Calculated properties

| Compound | System | Functional | Remark | Result |
|---|---|---|---|---|
| HCl on the α-cristobalite SiO2(101) facet with 4.9 F atoms per nm² | coverage 0.61 per nm², intact | RPBE-D3//r²SCAN+rVV10 | not checked against measurements | adsorption energy (negative if bound) -0.20 eV |
| InMe3 adsorbed on β-Si3N4(0001) with 6.0 NH2 and 6.0 NH per nm² | coverage 0.67 per nm², intact | HSE06-D3//r²SCAN+rVV10 | not checked against measurements | adsorption energy (negative if bound) -1.15 eV |
| BuSH adsorbed on bare W(110) | coverage 0.88 per nm², intact | vdW-DF2 | the same calculation in r2SCAN+rVV10 missed its lab check; at best metastable, as a reacted form is lower in r2SCAN+rVV10 | adsorption energy (negative if bound) -1.11 eV |
| Cl adatom on Al/Ni-terminated NiAl(110) | - | r²SCAN+rVV10//rev-vdW-DF2 | the same calculation in rev-vdW-DF2 missed its lab check | adsorption energy E_ads (negative = bound) -3.45 eV; formation energy w.r.t. HCl(g) + H2(g) -1.18 eV |
| hexafluoroacetylacetone (enol) adsorbed on bare Ru(0001) | coverage 0.99 per nm², intact | r²SCAN+rVV10 | this method missed its lab check | adsorption energy (negative if bound) -2.81 eV |
| HNCO on hydroxylated α-Al2O3(0001) with 15.3 bridging OH per nm² | coverage 0.73 per nm², intact | rev-vdW-DF2//r²SCAN+rVV10 | not checked against measurements | adsorption energy (negative if bound) -0.62 eV |
| MoBr3 on N/Mo(110) at an N precoverage of 8.0 atoms/nm² | 1.12 nm² cell | optB88-vdW//rev-vdW-DF2 | the same calculation in rev-vdW-DF2 missed its lab check on clean surfaces; an adsorbed state may be short-lived | adsorption energy E_ads (negative = bound) -4.08 eV |
| N2 adsorbate on chlorinated P2_1/c HfO2(-111), 2.3 terminal and 6.9 bridging Cl nm⁻² | coverage 0.76 per nm², intact | r²SCAN+rVV10 | not checked against measurements | adsorption energy (negative if bound) -0.12 eV |
| N2H4 adsorbed on hydroxylated monoclinic ZrO2(-111), with 4.5 bridging OH per nm² | coverage 0.75 per nm², intact | r²SCAN+rVV10 | not checked against measurements | adsorption energy (negative if bound) -1.40 eV |
| RhF6 on Al/Rh-terminated RhAl(110) | - | RPBE//rev-vdW-DF2 | the same calculation in rev-vdW-DF2 missed its lab check; some starts fell apart, so it may be short-lived | adsorption energy E_ads (negative = bound) -4.34 eV; reaction energy of formation from solid rhodium, gaseous HF and gaseous H2 3.01 eV |
| CH3C(CH2)NCCH2 adsorbed on the Si-terminated CoSi2(111) surface | - | RPBE//rev-vdW-DF2 | the same calculation in rev-vdW-DF2 missed its lab check | adsorption energy E_ads (negative = bound) -1.19 eV; formation energy relative to CH4(g), NH3(g) and H2(g) 6.85 eV |
| HfBr4 adsorbate on a hydroxylated TiO2(001) anatase surface with a terminal OH coverage of 4.7 per nm² | coverage 0.78 per nm², intact | RPBE-D3//r²SCAN+rVV10 | not checked against measurements; distant slab atoms move, so it may depend on the cell's size; the real surface's reconstruction is left out | adsorption energy (negative if bound) -0.31 eV |
| AlHMe2 adsorbed on TiN(111), with a full layer of NH in the places of the next N | coverage 1.08 per nm², intact | r²SCAN+rVV10 | not checked against measurements; an idealized termination; counts from the monomer, though the vapour can be largely dimers; at best metastable, as a reacted form is lower in r2SCAN+rVV10 | adsorption energy (negative if bound) -1.19 eV |
| Zr(NEtMe)4 adsorbed on Si0.5Ge0.5(100)-(2×1), with one H on each dimer atom | coverage 0.41 per nm², intact | HSE06-D3//r²SCAN+rVV10 | not checked against measurements; one random arrangement of the alloy | adsorption energy (negative if bound) -0.93 eV |
| W(CO)6/Si(100)-p(2×2), clean surface with buckled dimers | coverage 0.85 per nm², intact | rev-vdW-DF2//r²SCAN+rVV10 | the same calculation in r2SCAN+rVV10 missed its lab check; at best metastable, as a reacted form is lower in r2SCAN+rVV10 | adsorption energy (negative if bound) -0.56 eV |
| 3-hexyne adsorbed on bare Cu(111) | coverage 0.67 per nm², intact | vdW-DF2 | the same calculation in r2SCAN+rVV10 missed its lab check | adsorption energy (negative if bound) -0.27 eV |
| EtSH adsorbed on hydroxylated wurtzite ZnO(0001), with 5.6 bridging OH per nm² | coverage 0.92 per nm², intact | RPBE-D3//r²SCAN+rVV10 | not checked against measurements; the slab has an unscreened polarization field; at best metastable, as a reacted form is lower in r2SCAN+rVV10; a bond of the surface opens | adsorption energy (negative if bound) -0.92 eV |
| O2 adsorbed on θ-TaN(0001) whose next N layer is fully replaced by NH | coverage 1.12 per nm², intact | r²SCAN+rVV10 | not checked against measurements; the program warned about an electronic state; an idealized termination | adsorption energy (negative if bound) -0.34 eV |
| Hf(NMe2)4 adsorbed on fluorinated β-Ga2O3(010), with 2.9 terminal F and 8.7 bridging F per nm² | coverage 0.73 per nm², intact | RPBE-D3//r²SCAN+rVV10 | not checked against measurements; the surface is metastable, as it has a lower form; a bond of the surface opens | adsorption energy (negative if bound) -3.06 eV |
| N2O/hydroxylated bixbyite Y2O3(111), bridging OH density 3.1 nm⁻² | coverage 0.52 per nm², intact | ωB97M-V//r²SCAN+rVV10 | not checked against measurements | adsorption energy (negative if bound) -0.38 eV |
| SiH3(NMe2) adsorbed on 4H-SiC(0001), with one H on each top Si atom | coverage 1.02 per nm², intact | r²SCAN+rVV10 | not checked against measurements | adsorption energy (negative if bound) -0.33 eV |
| IrCp(CO)2 adsorbed on Al/Ir-terminated IrAl(110) | - | RPBE//rev-vdW-DF2 | the same calculation in rev-vdW-DF2 missed its lab check | adsorption energy E_ads (negative = bound) -1.23 eV; ΔE_form (ref. Ir(s), CH4(g), H2O(g), H2(g)) 9.47 eV |
| acetic acid adsorbed on bare Ti(0001) | coverage 0.84 per nm², intact | vdW-DF2 | the same calculation in r2SCAN+rVV10 missed its lab check; at best metastable, as a reacted form is lower in r2SCAN+rVV10 | adsorption energy (negative if bound) -2.30 eV |
| adsorbed acetylacetonato complex Rh(C2H4)2(acac) on Rh(211) | acac: acetylacetonate | r²SCAN+rVV10//rev-vdW-DF2 | the same calculation in rev-vdW-DF2 missed its lab check; the slab's lower magnetic state isn't used | adsorption energy E_ads (negative = bound) -3.37 eV; ΔE_form (ref. Rh(s), CH4(g), H2O(g), H2(g)) 7.77 eV |